First-principles data

evGW0@r²SCAN run on (110) Al1 Na1 Se2 surface (space group No. 122), 7.0 Å film finished: calculated minimum direct energy gap = 5.462 eV
DFT-PBEsol run on hexagonal MoSi2, gallium substituting for molybdenum, 1 in 9 finished: calculated energy gap between occupied and unoccupied states = 0.000 eV
DFT-r2SCAN run on Au2 Sb1 (space group No. 194), tin substituting for antimony, 1 in 8 finished: density of states within about 0.4 eV of the Fermi energy = 0.364 states/eV per atom
DFT (LDA) run on (11-20) ordered GeS0.2Se0.6Te0.2 surface (space group No. 160), 5.9 Å film (remark: doubtful: it includes the strain energy of another functional's geometry) finished: γ_surf = 0.50 J m-2
DFT-PBEsol run on PbGeO3 (space group Pm-3m) finished: VRH Poisson's ratio = 0.240, speed of sound (longitudinal, polycrystalline) = 5.865 km/s, transverse elastic wave velocity in the polycrystal = 3.429 km/s, Debye temperature (elastic) = 504.0 K
DFT-PBEsol run on Al1 Nb5 (space group No. 12), gallium substituting for aluminum, 1 in 4 finished: density of states within about 0.4 eV of the Fermi energy = 0.911 states/eV per atom
DFT-r2SCAN run on Pb2CdSnTe4 (space group P4mm), (110) surface, 12.6 Å film finished: γ_surf = 0.16 J m-2
r²SCAN+rVV10 run on As1 O6 Pb1 V1 (space group No. 149), neutral oxygen vacancy, 27-atom cell finished: total magnetic moment per cell = 2 μ_B, max. atomic spin moment ms = 0.791 μ_B
M05-2X run on Mg3Cd2Zn3O8 (space group Cm), N substituting for O (site 4 of 8), 1 in 16 (remark: doubtful: the step to a band edge, which was taken from another method's bands, may not hold here) finished: calculated largest gap near EF = 5.205 eV, calculated energy gap between occupied and unoccupied states = 5.205 eV
DFT-PBEsol run on Co2 Ir1 Pt1 (space group No. 166) finished: lowest zone-centre optic mode frequency (negative when imaginary) = 66.57 1/cm
DFT-HSE06 run on (100) Ba6 Ca1 Mg1 surface (space group No. 139), 12.7 Å film (remark: doubtful: it includes the strain energy of another functional's geometry) finished: γ_surf = 0.31 J m-2
DFT-HSE06 run on (110) β-Sr2GeN2 surface, 7.3 Å film finished: calculated electronic band gap = 1.22 eV
rVV10 run on Ge4SSe3 (space group P21/m), sheet, 1 layer finished: formation enthalpy = -0.17 eV atom⁻¹
SevenNet-l3i5 (machine-learned potential) run on Co3 Cu5 (space group No. 10) finished: formation enthalpy = 0.10 eV atom⁻¹
DFT-HSE06 run on Co1 Ir8 Rh2 (space group No. 12) finished: density of states within about 0.4 eV of the Fermi energy = 0.731 states/eV per atom, spin polarization P close to the Fermi level = 1.69 %, max. atomic spin moment ms = 2.347 μ_B
vdW-DF3-opt2 run on Nb3Te2Se4 (space group P1) (remark: doubtful: it includes the strain energy of another functional's geometry) finished: energy of mixing ΔE_mix (reference states: NbSe2 and NbTe2, both in space group R3m) = 7.349 meV/atom
rVV10 run on I6 Mg2 V1 (space group No. 162), nanosheet, 2 layers finished: ionization potential = 4.97 eV
DFT-HSE06 run on Ca2Ti2SnO8 (space group C2/m), (110) surface, 15.8 Å film finished: calculated minimum direct energy gap = 4.691 eV
DFT-PBEsol run on O4 Rh1 Ta1 (space group No. 13), neutral copper in an interstitial position, 48-atom cell finished: calculated largest gap near EF = 0.499 eV, calculated energy gap between occupied and unoccupied states = 0.000 eV
PET-OMat-S (machine-learned potential) run on ordered MgZr0.5Ti0.5N2 (space group No. 10), carbon substituting for nitrogen (next to 3 Mg, 1 Ti and 2 Zr), 1 in 16 finished: substitution energy = 3.58 eV
TPSSh run on Br4 Hg1 Ti2 (space group No. 12) (remark: doubtful) finished: calculated largest gap near EF = 0.702 eV, calculated energy gap between occupied and unoccupied states = 0.702 eV
DFT-HSE06 run on CaBiO2Cl (space group P21/m), (001) surface, 14.9 Å film finished: mean NN distance = 2.265 angstrom, distance between the top and bottom atomic planes of the slab = 13.23 angstrom, smallest interatomic separation = 2.057 angstrom
DFT-PBEsol run on Cd1 Hg4 Mg2 Te7 (space group No. 160) (remark: doubtful: it relaxed to a cell whose proportions differ from the given one's by over 8%) finished: calculated energy gap between occupied and unoccupied states = 0.000 eV
DFT (LDA) run on (0001) Mn3 Ni1 surface (space group No. 194), 3.9 Å film finished: vacuum work function = 5.40 eV
DFT-HSE06 run on (010) Ge2 Pd1 Pt5 Si1 surface (space group No. 38), 17.1 Å film finished: density of states within about 0.2 eV of the Fermi energy = 0.190 states/eV per atom
r²SCAN+rVV10 run on Co2ZrTi2Ge4 (space group C2/m) (remark: doubtful: it includes the strain energy of another functional's geometry) finished: formation enthalpy = -0.55 eV atom⁻¹
DFT-r2SCAN run on Hf1 Pt3 S8 (space group No. 12), bismuth substituting for platinum (site 2 of 2), 1 in 9 finished: total magnetic moment per cell = 1 μ_B, max. atomic spin moment ms = 0.132 μ_B
optPBE-vdW run on (001) Cu4 Ni4 Pd1 surface (space group No. 139), 5.3 Å film finished: net magnetic moment μ = 0.24 μ_B/atom
r²SCAN+rVV10 run on HP-clinoenstatite MgSiO3, chromium substituting for silicon, 1 in 8 finished: total magnetic moment per cell = 2 μ_B, max. atomic spin moment ms = 1.551 μ_B
vdW-DF-cx run on S1 Se6 Zn7 (space group No. 44), neutral zinc vacancy (site 2 of 4), 28-atom cell (remark: doubtful) finished: total magnetic moment per cell = 0.189 μ_B, max. atomic spin moment ms = 0.053 μ_B
DFT (LDA) run on (110) Co1 Pd1 Ti1 Zr1 surface (space group No. 99), 8.3 Å film finished: vacuum work function = 3.66 eV
DFT-HSE06 run on Zr8Ga4CN3 (space group P-3m1), neutral N vacancy (site 1 of 2), 48-atom cell finished: density of states within about 0.4 eV of the Fermi energy = 0.326 states/eV per atom